AgPm$_2$ [#123] / r²SCAN, quasi-harmonic to first order / mean linear thermal expansion at 300 K by r2SCAN 11.27 10⁻⁶/K / mean linear thermal expansion from 300 to 1000 K by r2SCAN 11.5 10⁻⁶/K / mean Grüneisen parameter at 300 K by r2SCAN 1.06 / thermal pressure coefficient at 300 K by r2SCAN 1.55 MPa/K
Na$_3$Si$_3$N$_5$ [#2] / r²SCAN, quasi-harmonic to first order / mean linear thermal expansion at 300 K by r2SCAN 7.1 10⁻⁶/K / mean linear thermal expansion from 300 to 1000 K by r2SCAN 8.9 10⁻⁶/K / mean Grüneisen parameter at 300 K by r2SCAN 1.01 / thermal pressure coefficient at 300 K by r2SCAN 2.33 MPa/K
PtNa$_2$S$_2$ [#36] / r²SCAN+rVV10, quasi-harmonic to first order / mean linear thermal expansion at 300 K by r2SCAN 20.7 10⁻⁶/K / mean Grüneisen parameter at 300 K by r2SCAN 1.39 / thermal pressure coefficient at 300 K by r2SCAN 2.68 MPa/K / thermal expansion along a at 300 K by r2SCAN 5.8 10⁻⁶/K / thermal expansion along b at 300 K by r2SCAN 29.4 10⁻⁶/K / thermal expansion along c at 300 K by r2SCAN 26.9 10⁻⁶/K
kesterite ZnAg$_2$GeS$_4$ / r²SCAN, quasi-harmonic to first order / mean linear thermal expansion at 300 K by r2SCAN 7.3 10⁻⁶/K / mean linear thermal expansion from 300 to 1000 K by r2SCAN 8.1 10⁻⁶/K / mean Grüneisen parameter at 300 K by r2SCAN 0.81 / thermal pressure coefficient at 300 K by r2SCAN 1.42 MPa/K
monoclinic gadolinium niobate / r²SCAN, quasi-harmonic to first order / mean linear thermal expansion at 300 K by r2SCAN 10.5 10⁻⁶/K / mean linear thermal expansion from 300 to 1000 K by r2SCAN 11.6 10⁻⁶/K / mean Grüneisen parameter at 300 K by r2SCAN 1.70 / thermal pressure coefficient at 300 K by r2SCAN 4.25 MPa/K
Cu3Ag [P4/nmm] / r²SCAN, quasi-harmonic to first order / mean linear thermal expansion at 300 K by r2SCAN 17.24 10⁻⁶/K / mean linear thermal expansion from 300 to 1000 K by r2SCAN 17.9 10⁻⁶/K / mean Grüneisen parameter at 300 K by r2SCAN 2.29 / thermal pressure coefficient at 300 K by r2SCAN 7.00 MPa/K
manganese(IV) selenite [#14] / r²SCAN, quasi-harmonic to first order / mean linear thermal expansion at 300 K by r2SCAN 9.4 10⁻⁶/K / mean linear thermal expansion from 300 to 1000 K by r2SCAN 11.2 10⁻⁶/K / mean Grüneisen parameter at 300 K by r2SCAN 0.48 / thermal pressure coefficient at 300 K by r2SCAN 1.03 MPa/K
Zr4SnSi3 [P21/m] / r²SCAN, quasi-harmonic to first order / mean linear thermal expansion at 300 K by r2SCAN 8.2 10⁻⁶/K / mean linear thermal expansion from 300 to 1000 K by r2SCAN 8.92 10⁻⁶/K / mean Grüneisen parameter at 300 K by r2SCAN 1.63 / thermal pressure coefficient at 300 K by r2SCAN 3.22 MPa/K
Ni2ZnSi2 [P-3m1] / r²SCAN, quasi-harmonic to first order / mean linear thermal expansion at 300 K by r2SCAN 11.5 10⁻⁶/K / mean linear thermal expansion from 300 to 1000 K by r2SCAN 12.4 10⁻⁶/K / mean Grüneisen parameter at 300 K by r2SCAN 1.88 / thermal pressure coefficient at 300 K by r2SCAN 5.59 MPa/K
Al$_6$Pd$_5$ [#71] / r²SCAN, quasi-harmonic to first order / mean linear thermal expansion at 300 K by r2SCAN 12.3 10⁻⁶/K / mean linear thermal expansion from 300 to 1000 K by r2SCAN 13.1 10⁻⁶/K / mean Grüneisen parameter at 300 K by r2SCAN 2.13 / thermal pressure coefficient at 300 K by r2SCAN 5.46 MPa/K
LuOs2Si2 [I4/mmm] / r²SCAN, quasi-harmonic to first order / mean linear thermal expansion at 300 K by r2SCAN 6.5 10⁻⁶/K / mean linear thermal expansion from 300 to 1000 K by r2SCAN 7.0 10⁻⁶/K / mean Grüneisen parameter at 300 K by r2SCAN 1.58 / thermal pressure coefficient at 300 K by r2SCAN 3.61 MPa/K
Y3AlN [Pm-3m] / r²SCAN, quasi-harmonic to first order / mean linear thermal expansion at 300 K by r2SCAN 8.3 10⁻⁶/K / mean linear thermal expansion from 300 to 1000 K by r2SCAN 9.1 10⁻⁶/K / mean Grüneisen parameter at 300 K by r2SCAN 1.31 / thermal pressure coefficient at 300 K by r2SCAN 2.28 MPa/K